First-principles data

PET-OMAD-S (machine-learned potential) run on hexagonal TiGe (space group P63/mmc) finished: G_VRH = 18.51 GPa, Hill-averaged Young's modulus = 51.92 GPa, Poisson's ratio (Hill) = 0.403
EAM (force field) run on tetragonal FeCo3PdNi3 (space group P-4m2) finished: lowest optical phonon frequency at Γ (imaginary shown as negative) = 126.5 cm⁻¹